Simulation summary

Ca3SO6 (R-3, No. 148) by hybrid DFT (HSE06) => electron band mass 0.87 mₑ
NaLiHgTe2 (I-4m2) by DFT (r2SCAN) => electron band mass 0.10 mₑ
CdAlF5 (Immm, No. 71) by DFT-PBEsol => electron band mass 0.54 mₑ
Te2AsPCl2 (Cm) by DFT (LDA) => electron band mass 0.28 mₑ
MgBeZn3Se5 (Imm2, No. 44) by DFT (r2SCAN) => electron band mass 0.17 mₑ
KSnAs (P63mc, No. 186) by SCAN => electron band mass 0.10 mₑ
C7H5I2NO2 (P-1, No. 2) by HSE06+D3(BJ) (remark: doubtful) => electron band mass 5.78 mₑ
thiourea (CH4N2S) (Pnma) by r2SCAN+D3(BJ) => electron band mass 1.45 mₑ